Calculated properties

compound & space group & system & method & remark & result \\
\hline
BiCe2O2 & #139 & +3% biaxial (100) strain at constant perpendicular cell length & PBEsol & doubtful & near-Fermi-level density of states (DOS, window half-width ≈ 0.2 eV) 2.235 states/eV per atom \\
Mo4SSe6Te & #6 & +4.5% strain along [010], no Poisson relaxation & PBE+D3(BJ) & - & average distance from each atom to its closest neighbor 2.512 angstrom; shortest S nearest-neighbour distance 2.396 angstrom; longest S bond length in the first coordination shell 2.440 angstrom \\
B2Fe2Y & #139 & - & LDA (VWN) & - & near-Fermi-level density of states (DOS, window half-width ≈ 0.2 eV) 0.839 states/eV per atom; spin polarisation in the vicinity of the Fermi level -40.53 %; maximum local spin moment 0.508 Bohr magnetons \\
tantalum disulfide & - & isolated sheet, under an in-plane biaxial strain of +2% & PBEsol & without LO-TO splitting & ω_max(Γ) 363 cm-1 \\
O8Sn3Zn2 & #12 & pressure: 4.5 GPa & PBEsol & - & cell parameter a 9.648 angstrom; cell length b 6.095 angstrom; lattice constant c 5.384 angstrom; D_calc 6.542 g/cm³; average distance from each atom to its closest neighbor 2.011 angstrom; shortest Sn nearest-neighbour distance 2.024 angstrom \\
molybdenum disulphide & - & isolated sheet, under an in-plane biaxial strain of -1.6% & r2SCAN & - & ionisation energy 6.1 eV \\
Fe3Li3Se4 & Cm & -3% biaxial strain in the (001) plane & SevenNet-l3i5 (machine-learned potential) & doubtful: it relaxed to a cell whose proportions differ from the given one's by over 8% & E_strain 7.315 meV per atom; direction-averaged in-plane stress σip (positive for tension) -1.957 GPa \\
AgCoZn2 & #123 & ε_biax = -0.5% in the (001) plane & r2SCAN & - & mean Fermi speed 5.048 10⁵ m/s \\